Calculated properties

[HISS] zinc-blende ZnSe in F-43m, interstitial H, net spin 0 μB at charge +1 and 1 μB at charge 0 (remark: a lower electronic state was found; one charge is never the lowest (negative U); one vibration describes it poorly; such values missed their lab check): Huang–Rhys factor on the q = +1 potential energy surface, starting from the q = 0 structure = 130, 1D effective phonon energy ħΩ, charge +1, +1/0 CCD = 24 meV, 1D effective phonon energy ħΩ, charge 0, +1/0 CCD = 24 meV
[DFT-PBEsol] lone Mn ad-atom on Pt(111) (remark: the same calculation in r2SCAN+rVV10 missed its lab check on barriers): lowest-barrier direction's hop activation energy = 0.157 eV
[binary-encounter-Bethe (BEB) theory on G0W0 levels//ωB97X-D3(BJ)] gaseous SiMe2Br, name: bromodimethylsilicon (remark: not checked against measurements): total electron-impact ionization cross section at 70 eV = 14.3 Å², total electron-impact ionization cross section at 100 eV = 13.5 Å², total electron-impact ionization cross section at 200 eV = 10.2 Å², total electron-impact ionization cross section at 500 eV = 5.72 Å², total electron-impact ionization cross section at 1000 eV = 3.41 Å²
[TASK on r2SCAN geometries] InGaZnO₄ (space group R3m) with 4% Zr substitution on the In sublattice (4.9×10²⁰ cm⁻³), crystal with Ga and Zn in separate layers, periodic array of neutral dopants, at the undoped r2SCAN lattice, no spin-orbit coupling (remark: not checked against measurements): Fermi level position with respect to the conduction band edge (E_F − E_c) = 0.706 eV